PBEsol on r²SCAN+rVV10 geometries run on FE PbZr₀.₅Ti₀.₅O₃ (tetragonal, P4mm, (001) orientation) between the Ir-terminated faces of two IrAl(001) electrodes shorted together, 16 cation planes thick, ending in (Zr,Ti)O2 below and PbO above, ordered alloy, CsCl-type IrAl strained to fit the film, abrupt single-domain model (remark: not checked against measurements; the electrode is strained by up to 5.7%; sensitive to the k-mesh; carriers spilled into the film in r2SCAN+rVV10, so barriers and fields reflect a pinned band edge, not the interface; such voltages were far off in lab checks, mostly with the wrong sign) finished: built-in bias Vbi (TE minus BE electron barrier, D = 0) = 0.73 V
RPBE on r²SCAN+rVV10 geometries run on a shorted capacitor of polar (Pca21) Hf0.5Zr0.5O2 (001) between Ta-ended TaN(111) electrodes, 8 cation planes thick, ordered alloy, rock-salt TaN strained to fit the film, abrupt single-domain model, polarization counted from cubic fluorite, with 1/2 O removed and 1/2 F added for each outermost cation at its top interface (remark: not checked against measurements; an electrode reconstructed; such voltages were far off in lab checks, mostly with the wrong sign) finished: built-in bias Vbi (TE minus BE electron barrier, D = 0) = 0.06 V
LDA on r²SCAN+rVV10 geometries run on polar Pca2_1 Hf₀.₅Zr₀.₅O₂(001) slab between the O faces of two IrO₂(100) electrodes shorted together, 8 cation planes thick, ordered alloy, rutile IrO2 strained to fit the film, abrupt single-domain model, polarization counted from cubic fluorite, with 1/2 O added and 1/2 H added for each outermost cation at its top interface (remark: not checked against measurements; sensitive to spin; such voltages were far off in lab checks, mostly with the wrong sign) finished: built-in bias Vbi (TE minus BE electron barrier, D = 0) = 1.42 V
r²SCAN+rVV10 run on a shorted capacitor of polar (Pca21) Hf0.5Zr0.5O2 (001) between RuAl(110) electrodes, 8 cation planes thick, ordered alloy, CsCl-type RuAl strained to fit the film, abrupt single-domain model, polarization counted from cubic fluorite, with 1/2 F added for each outermost cation at its top interface (remark: not checked against measurements; such voltages were far off in lab checks, mostly with the wrong sign) finished: built-in bias Vbi (TE minus BE electron barrier, D = 0) = 0.14 V
LDA on r²SCAN+rVV10 geometries run on short-circuited Mo(110)/Pca2_1-ZrO₂(001)/Mo(110) heterostructure, 8 cation planes thick, bcc Mo strained to fit the film, abrupt single-domain model, polarization counted from cubic fluorite, with 1/2 O removed for each outermost cation at its top interface (remark: not checked against measurements; such voltages were far off in lab checks, mostly with the wrong sign) finished: built-in bias Vbi (TE minus BE electron barrier, D = 0) = -0.18 V
PBEsol on r²SCAN+rVV10 geometries run on short-circuited Mo(110)/Pca2_1-Hf₀.₅Zr₀.₅O₂(001)/Mo(110) heterostructure, 8 cation planes thick, ordered alloy, bcc Mo strained to fit the film, single domain, polarization counted from cubic fluorite, with Si in place of all the outermost cations at its top interface (remark: not checked against measurements; an interface reacted; such voltages were far off in lab checks, mostly with the wrong sign) finished: built-in bias Vbi (TE minus BE electron barrier, D = 0) = -0.13 V
TASK on r²SCAN+rVV10 geometries run on wurtzite Al₀.₆₇Sc₀.₃₃N(0001) film sandwiched between two Mo(110) electrodes under short-circuit boundary conditions, 8 cation planes thick, ordered alloy with zigzag chains of the rarer cation, bcc Mo strained to fit the film, abrupt single-domain model, with Pt in place of the metal of the electrode's first plane at its top interface (remark: not checked against measurements; an electrode reconstructed; such voltages were far off in lab checks, mostly with the wrong sign) finished: built-in bias Vbi (TE minus BE electron barrier, D = 0) = 0.67 V
PBEsol on r²SCAN+rVV10 geometries run on wurtzite Al₀.₆₇Sc₀.₃₃N(0001) film sandwiched between two Pt(111) electrodes under short-circuit boundary conditions, 8 cation planes thick, ordered alloy with zigzag chains of the rarer cation, fcc Pt strained to fit the film, single domain, with In in place of all the outermost cations at its top interface (remark: not checked against measurements; a band edge is near the Fermi level in r2SCAN+rVV10, so carriers may spill into the film; an interface reacted; such voltages were far off in lab checks, mostly with the wrong sign) finished: built-in bias Vbi (TE minus BE electron barrier, D = 0) = 0.77 V
LDA on r²SCAN+rVV10 geometries run on a shorted capacitor of polar (Pca21) HfO2 (001) between Ti-ended TiN(111) electrodes, 8 cation planes thick, rock-salt TiN strained to fit the film, abrupt single-domain model, polarization counted from cubic fluorite, with 1 O removed for each outermost cation at its top interface (remark: not checked against measurements; electrons in the film probably pin an interface's barrier; such voltages were far off in lab checks, mostly with the wrong sign) finished: built-in bias Vbi (TE minus BE electron barrier, D = 0) = -0.28 V
RPBE on r²SCAN+rVV10 geometries run on polar Pca2_1 ZrO₂(001) slab between the Ti faces of two TiN(111) electrodes shorted together, 8 cation planes thick, rock-salt TiN strained to fit the film, abrupt single-domain model, polarization counted from cubic fluorite, with 1 O removed for each outermost cation at its top interface (remark: not checked against measurements; a band edge is near the Fermi level in r2SCAN+rVV10, so carriers may spill into the film; electrons in the film probably pin an interface's barrier; such voltages were far off in lab checks, mostly with the wrong sign) finished: built-in bias Vbi (TE minus BE electron barrier, D = 0) = 0.07 V
RPBE on r²SCAN+rVV10 geometries run on short-circuited Ru(0001)/Pca2_1-Hf₀.₅Zr₀.₅O₂(111)/Ru(0001) heterostructure, 6 cation planes thick, ordered alloy, hcp Ru strained to fit the film, abrupt single-domain model, polarization counted from cubic fluorite, with Mo in place of the metal of the electrode's first plane at its top interface (remark: not checked against measurements; such voltages were far off in lab checks, mostly with the wrong sign) finished: built-in bias Vbi (TE minus BE electron barrier, D = 0) = -0.56 V
r²SCAN+rVV10 run on wurtzite AlN(0001) film sandwiched between two Pt(111) electrodes under short-circuit boundary conditions, 8 cation planes thick, fcc Pt strained to fit the film, abrupt single-domain model, with 1/3 N removed for each outermost cation at its top interface (remark: not checked against measurements; an electrode reconstructed; such voltages were far off in lab checks, mostly with the wrong sign) finished: built-in bias Vbi (TE minus BE electron barrier, D = 0) = -1.30 V